With DFT-r2SCAN, we obtain for orthorhombic HfTi2AlN (space group Cmcm, orthorhombic) a cell volume per atom of 14.8 Å³ per atom. With DFT-r2SCAN, we obtain for MoMn3B4 (space group Pmm2) a highest magnetic moment on any atom of 2.54 μB, a magnetisation μ_0M of 1.13 T, an abs((N_↑ − N_↓)/(N_↑ + N_↓)) at E_F of 7 % and an energetic preference for ferromagnetism over the lowest-lying alternative ordering of 8 meV per magnetic atom. Calculations on Ti4SiC2 (space group P63/mmc) with DFT-r2SCAN yield a calculated density of 4.44 g/cm^3, a ΔE vs. competing phases of 130 meV/atom, an energy of cohesion of 6.31 eV atom⁻¹ and an electronic DOS g(E_F) of 0.48 per eV per atom. Calculations on the (001) surface of Ba3Fe2O6 (space group I4/mmm) with DFT-r2SCAN yield a surface energy σ of 0.43 J m⁻².